Calculated properties

PET-OMat-S (machine-learned potential) gives Sr2NiCoO6 (space group P4/mmm) (-3.6% biaxial strain in the (100) plane) an E_strained − E_unstrained of 23.67 meV per atom and an average of the two in-plane principal stresses (tension taken as positive) of -9.443 GPa.

PET-MAD-S 1.6+D3(BJ) (machine-learned potential) predicts that Br1 I1 Mg1 (space group P3m1) (-1.6% [11-20] uniaxial strain) has an E_strained − E_unstrained of 1.412 meV per atom and a uniaxial stress σ (positive in tension) of -0.924 GPa.

DFT (PBEsol) gives an atomically thin sheet of In3 S1 Se2 (biaxial in-plane strain ε = +1.5%) an E_strained − E_unstrained of 2.946 meV per atom and a mean in-plane stress (σ_xx + σ_yy)/2 (negative in compression) of 1.029 N/m.

SevenNet-0 (machine-learned potential) gives orthorhombic platinum silicide (+2% (001) biaxial strain) an E_strained − E_unstrained of 3.509 meV per atom and an average of the two in-plane principal stresses (tension taken as positive) of 1.538 GPa.

WC predicts that a sheet of TiSn2S3Se3 (-0.5% uniaxial strain along a shortest lattice vector) has an E_strained − E_unstrained of 0.249 meV per atom and a σ_2D (uniaxial, tensile positive) of -0.260 N/m.

rev-vdW-DF2 predicts that InSe (indium monoselenide) (space group I4/mcm) (-3% [001] uniaxial strain) has an E_strained − E_unstrained of 5.062 meV per atom and a uniaxial stress σ (positive in tension) of -1.918 GPa.

CHGNet 0.3.0 (machine-learned potential) predicts that Au1 Cu1 Sn2 (space group P3m1) (-3.6% biaxial (0001) strain at constant perpendicular cell length) has an E_strained − E_unstrained of 25.56 meV per atom and an average of the two in-plane principal stresses (tension taken as positive) of -5.970 GPa.

MACE-MPA-0 (machine-learned potential) gives KCl (potassium chloride) (-3.6% (001) biaxial strain) an E_strained − E_unstrained of 11.20 meV per atom and an average of the two in-plane principal stresses (tension taken as positive) of -1.687 GPa.

DFT (LDA) predicts that ordered InGa0.5Al0.5O3 (space group P-6m2) (+2% biaxial (11-20) strain at constant perpendicular cell length) has an E_strained − E_unstrained of 12.01 meV per atom and an average of the two in-plane principal stresses (tension taken as positive) of 8.298 GPa.

GFN1-xTB (tight binding) predicts that Ge1 N4 Si2 (space group Imma) (+1.6% (001) biaxial strain) has an E_strained − E_unstrained of 6.204 meV per atom and an average of the two in-plane principal stresses (tension taken as positive) of 6.400 GPa.

PET-OMAD-S (machine-learned potential) gives ordered Mg0.5Zn0.5HfO3 (space group R3) (-0.8% (0001) biaxial strain) an E_strained − E_unstrained of 1.746 meV per atom and an average of the two in-plane principal stresses (tension taken as positive) of -3.065 GPa.

PBE+D3(BJ) gives Bi1 Sb1 Se1 Te2 (space group P1) (+4.5% shear, axes [100] and [001]) (remark: doubtful: it relaxed to a cell whose proportions differ from the given one's by over 8%) an E_strained − E_unstrained of 7.376 meV per atom and a shearing stress of 1.613 GPa.

SevenNet-l3i5 (machine-learned potential) gives ordered In0.5Ga0.5N (space group Cm) (+1% [001] uniaxial strain) an E_strained − E_unstrained of 0.712 meV per atom and a uniaxial stress σ (positive in tension) of 1.661 GPa.

PET-OMAD-S (machine-learned potential) predicts that Au2In3Sb (space group R3m) (-1.5% biaxial strain in the (0001) plane) has an E_strained − E_unstrained of 2.135 meV per atom and an average of the two in-plane principal stresses (tension taken as positive) of -0.996 GPa.

SevenNet-0 (machine-learned potential) predicts that As1 In6 P5 (space group C222) (-1.2% (001) biaxial strain) has an E_strained − E_unstrained of 2.247 meV per atom and an average of the two in-plane principal stresses (tension taken as positive) of -1.121 GPa.

DFT (PBEsol) gives rock-salt SnSe (space group Fm-3m) (+1.5% uniaxial strain along [001], other dimensions held) an E_strained − E_unstrained of 2.306 meV per atom and a uniaxial stress σ (positive in tension) of 2.020 GPa.